Calculated properties

| Formula | Space group | System | Functional | Remark | Result |
|---|---|---|---|---|---|
| tetragonal Y₂Si₂O₅Se₂ | I4/mmm | under an applied pressure of 4 GPa | DFT (PBEsol) | doubtful | static dielectric constant ε0 14.1 |
| monoclinic GeSi₅N₈ | Pm | uniaxially strained by +1.6% along [100] | DFT (PBE) | - | lattice parameter along the a axis 7.841 Å; b lattice parameter 2.950 Å; lattice constant c 7.734 Å; density 3.498 g/cm³; mean nearest-neighbour distance 1.753 Å; shortest center-to-vertex distance in the Si coordination polyhedron 1.725 Å |